{"compound": "Mo(CO)6 on Si-terminated tetragonal MoSi2(112) with 4.8 preadsorbed H atoms per nm²", "system": "1.65 nm² cell", "method": "RPBE//rev-vdW-DF2", "remark": "the same calculation in rev-vdW-DF2 missed its lab check on clean surfaces", "energy of adsorption (negative = exothermic) [eV]": 0.28}
{"compound": "p(2×2) asymmetric-dimer reconstruction of clean Ge(100)", "system": "Zr atom (bonded to 4 Cl, and to Ge of the surface) of intact adsorbed ZrCl4, coverage 0.78 per nm²", "method": "r2SCAN+rVV10", "smallest bond length d(Zr–Cl) [Å]": 2.33, "d_max(Zr–Cl) [Å]": 2.51, "Zr–Ge bond length to the surface [Å]": 2.74, "perpendicular height above the outermost heavy atom of the adsorbate-free substrate [Å]": 1.9}
{"compound": "amorphous Ga-Zn oxide (Ga:Zn = 2:1)", "system": "O atom (neighbours Ga at 1.85 Å (which has 5 O), Ga at 1.94 Å (5 O), Ga at 1.97 Å (5 O)), defect-free, quenched sample 2, 1 eV broadening, energy scale calibrated to ZnO's measured peak", "method": "LAK with a full core hole on r2SCAN geometries", "remark": "such values missed their lab check; a learned potential made the glass", "O K-edge onset energy (σ = 0.25 Mb) [eV]": 532.46, "spectral centroid E_c of the oxygen K-edge absorption in the range 528 to 548 eV [eV]": 538.92, "O K-edge NEXAFS peak position (1st of 3) [eV]": 534.0, "O K-edge XAS peak position (peak 2 of 3) [eV]": 539.3, "position of the 3rd of 3 oxygen K-edge X-ray absorption peaks [eV]": 542.5}
{"compound": "trigonal Ni2Al3", "space_group": "P-3m1, no. 164", "system": "isolated 0.42 nm thick (10-10) slab, 4 atomic layers, both faces Al-terminated, 300 K, current along [0001]", "method": "RPBE on rescaled r2SCAN geometries", "remark": "not checked against measurements; very sensitive to the Fermi level", "ballistic-limit G/W (chemical potential shift Δμ = -0.2 eV) [G₀/nm]": 1.49, "ballistic-limit G/W (chemical potential shift Δμ = -0.1 eV) [G₀/nm]": 0.584, "ballistic-limit G/W (chemical potential shift Δμ = +0.1 eV) [G₀/nm]": 1.36, "ballistic-limit G/W (chemical potential shift Δμ = +0.2 eV) [G₀/nm]": 1.60}
{"compound": "monoclinic HfO2", "system": "V_{Hf}-W_{Hf} pair, charge -1, spin 1/2, about C1 symmetry, nucleus: O with 4 Hf at 2.12 to 2.25 Å, 2.74 Å from the atom with the most spin", "method": "r2SCAN on HSE06 geometries", "remark": "this charge is never the stable one; in a test radical the isotropic part was over 25% off the all-electron value", "¹⁷O isotropic hyperfine coupling constant [MHz]": -4.46, "¹⁷O dipolar hyperfine coupling T (A∥ = a_iso + 2T) [MHz]": -3.72}
{"compound": "monoclinic ZrO2", "space_group": "P21/c", "system": "F on O's site next to Y on Zr's site, charge -1, spin 1/2, on the O site with 3 Zr at a mean 2.09 Å, about C1 symmetry, nucleus: Zr with 7 O at 2.05 to 2.30 Å, 3.31 Å from the atom with the most spin", "method": "DD-PBE0 on HSE06 geometries", "net spin within the atom's Voronoi cell [electrons]": 0.064}
{"compound": "unmodified iridium (111)", "system": "ordered monolayer of the alkyne C20H38 (R-C≡CH → RCC* + ½ H2, R = octadecyl), 4.49 molecules per nm², 2 per cell", "method": "rev-vdW-DF2", "remark": "this kind of calculation missed its lab check; such tilts were far too large", "tail tilt ⟨θ⟩ from the surface normal [°]": 38}
{"compound": "polar orthorhombic (Pca21) ZrO2 with Ce on 12.5% of the cation sites", "system": "(111) film at 0% biaxial strain, one quasi-random Zr28Ce4O64 cell, uniform polarization reversal with the polar and spacer layers swapping roles", "method": "r2SCAN", "remark": "not checked against measurements", "polarisation switching barrier [meV per formula unit]": 24.5, "E_reversed − E_initial (dopants fixed in place) [meV per formula unit]": 5.0, "spontaneous polarization P_s (half the switched charge along c) [μC/cm²]": 45.3}
{"compound": "O-vacancy defect near the interface between GeO2 and Ge(111)", "system": "0.6 Å into the amorphous GeO2 from interface 1, at a site bonded to 2 Ge", "method": "HISS", "remark": "one site in one model; not converged with the cell's size; the same calculation in HSE06 missed its lab check", "effective U for charge state +1 [eV]": -0.91}
{"compound": "clean Si0.5Ge0.5(100)-p(2×2) with buckled dimers", "system": "O atom (bonded to C, and to Si of the surface) of intact adsorbed CO2, coverage 0.82 per nm²", "method": "r2SCAN ΔSCF on r2SCAN+rVV10 geometries", "remark": "one random arrangement of the alloy", "O 1s binding energy (referenced to the vacuum level of the adsorbate-free surface, calibrated to one measured line) [eV]": 536.54}
{"compound": "TaN", "space_group": "P-6m2", "system": "I trapped at a vacancy of Ta, I next to 6 N and 8 Ta, including the vacancy's formation, I taken from HI with release of H2, removed Ta referred to the pure element", "method": "RPBE on rescaled r2SCAN geometries", "remark": "not checked against measurements", "solution energy E_sol excluding zero-point energy [eV]": 8.70, "dissolution energy with r2SCAN zero-point correction [eV]": 8.72}
{"compound": "sinoite (Si2N2O)", "system": "point defect P_{Si}, net spin 0 μB at charge +1 and 1 μB at charge 0", "method": "HISS", "remark": "one charge is never the lowest (negative U); the carrier changes its orbital on the way; such barriers missed their lab check, and real ones can be far lower", "classical hole-capture energy barrier from the crossing of the configuration-coordinate curves, initial charge 0 [eV]": 1.33}
{"compound": "hydroxylated rutile SnO2(110) slab, 4.7 terminal OH and 4.7 μ-OH per nm²", "system": "C atom (in C2H5Ga; bonded to 2 H, C and Ga) of the adsorbed product of the step O-H* + O-GaEt2* → (O)2GaEt* + C2H6 (earlier: GaEt3 binds at O-H and loses Et as C2H6), coverage 0.78 per nm²", "method": "r2SCAN ΔSCF on r2SCAN+rVV10 geometries", "remark": "its lab check passed, but had no case like this; the product may have lower forms", "C 1s binding energy (referenced to the vacuum level of the adsorbate-free surface, calibrated to one measured line) [eV]": 289.09}
{"compound": "cubic Y2O3", "space_group": "Ia-3, no. 206", "system": "point defect Fe_{Y}, on the Y site with 6 O neighbours at a mean 2.28 Å, net spin 4 μB at charge +1 and 5 μB at charge 0", "method": "HISS", "remark": "such barriers missed their lab check, and real ones can be far lower", "classical barrier for electron capture at charge state +1 (configuration-coordinate diagram) [eV]": 2.00}
{"compound": "tetragonal WSi2", "space_group": "I4/mmm, no. 139", "system": "point defect Nb_{W}", "method": "RPBE on r2SCAN geometries", "remark": "not checked against measurements; may not be converged with the cell's size", "dissolution energy of Nb with elemental bulk Nb and W as reference states [eV]": -0.53}
{"compound": "CuAu-ordered GaAlAs2", "space_group": "P-4m2", "system": "Re on Ga's site, an ordered alloy", "method": "HSE06", "remark": "spin-orbit coupling matters here, and is left out; less sure for a partly filled d or f shell; a charge may not be stable", "charge-state transition level (2+/+) referenced to the VBM [eV]": 0.04, "charge-state transition level (2+/+) under the CBM [eV]": 1.81, "charge-state transition level (0/-) referenced to the VBM [eV]": 1.76, "charge-state transition level (0/-) under the CBM [eV]": 0.09}
{"compound": "a-Ga-Zn-O (cation ratio Ga:Zn = 5:1)", "system": "O atom (neighbours Ga at 1.86 Å (which has 4 O), Ga at 1.92 Å (5 O), Zn at 2.09 Å (5 O), Ga at 2.20 Å (6 O)), defect-free, quenched sample 3, 1 eV broadening, energy scale calibrated to ZnO's measured peak", "method": "r2SCAN with half a core hole", "remark": "such values missed their lab check; a learned potential made the glass", "O K-edge onset energy (σ = 0.25 Mb) [eV]": 532.77, "spectral centroid E_c of the oxygen K-edge absorption in the range 528 to 548 eV [eV]": 539.34, "O K-edge NEXAFS peak position (1st of 4) [eV]": 535.7, "O K-edge XAS peak position (peak 2 of 4) [eV]": 538.5, "position of the 3rd of 4 oxygen K-edge X-ray absorption peaks [eV]": 539.9, "O K-edge XAS peak position (4th of 4 peaks) [eV]": 545.2}
{"compound": "gas-phase reaction Rh(acac) + H2S → RhH(acac)(SH)", "system": "acac: acetylacetonate", "method": "ωB97X-D3(BJ)", "remark": "a ground state's spin is unsure", "net charge on the Rh atom in reactant 1 by Hirshfeld partitioning [e]": 0.36}
{"compound": "reaction Ni(CH3CH(CH3)NCHCHNC(CH3)CH3)(iPr-dad)* → Ni(iPr-dad)* + CH3CH(CH3)NCHCHNC(CH3)CH3* on Ni(111)", "system": "iPr-dad: 1,4-diisopropyl-1,4-diazabutadiene", "method": "RPBE//rev-vdW-DF2", "remark": "close to its periodic image, so may depend on the cell's size; the saddle has no imaginary mode on a rigid slab", "E_TS − E_IS, with the adsorbed reactant as initial state [eV]": 1.00}
{"compound": "O2* on Al/Ru-terminated RuAl(110)", "method": "detailed balance with unit sticking on r2SCAN+rVV10//rev-vdW-DF2", "remark": "the same calculation in rev-vdW-DF2 missed its lab check on binding energies; some starts fell apart, so it may be short-lived; the slab's lower magnetic state isn't used", "log10(k_des/s⁻¹) at 200 °C": -6.2, "log10(k_des/s⁻¹) at 300 °C": -2.2, "log10(k_des/s⁻¹) at 400 °C": 0.5}
{"compound": "H3O⁺-assisted Si–C bond cleavage by HF in the low-k organosilicate cluster model Si(OH)2F-CH3 in aqueous solution", "system": "3 further explicit waters, etchant at 1 mol/L, its parts already together, associative path", "method": "ωB97M-V/SMD//B3LYP-D4", "remark": "this method missed its lab check", "electronic energy ΔE of the prereaction complex referenced to the free reactants [kJ/mol]": -35.6, "electronic energy of TS1 (Si–F bond formation and H transfer) relative to the separated reactants [kJ/mol]": -15.8, "ΔE_el(separated reactants → intermediate adduct) [kJ/mol]": -32.0, "ΔE(TS2, Si–C cleavage + H transfer) vs. separated reactants [kJ/mol]": 81.8, "E_elec(PC) rel. to isolated reactants [kJ/mol]": -132.8}
{"compound": "hexagonal Zr4Al3", "space_group": "P6/mmm, no. 191", "system": "chemical (antisite) disorder, long-range order parameter 0.75, where 1 is ordered and 0 random", "method": "PBEsol", "typical d_NN(Al–Al) [Å]": 2.66, "typical separation of Al from its nearest Zr neighbour [Å]": 2.89, "typical d_NN(Zr–Zr) [Å]": 2.91}
{"compound": "w-AlN with Mg at 12.5% of the metal sites and charge-balancing vacancies at 4.17% of the N sites", "system": "stress-free, one quasi-random Al42Mg6N46 cell, uniform polarization reversal through the layered hexagonal structure", "method": "HSE06 on r2SCAN+rVV10 geometries", "calculated energy band gap (at the transition state) [eV]": 0.96}
{"compound": "wurtzite AlN", "space_group": "P63mc", "system": "P on N's site, net spin 1 μB at charge +1 and 0 μB at charge 0", "method": "HISS", "mass-weighted atomic displacement between the relaxed +1 and 0 charge states [amu^½ Å]": 1.58, "ΔR_max between charge states +1 and 0 [Å]": 0.24}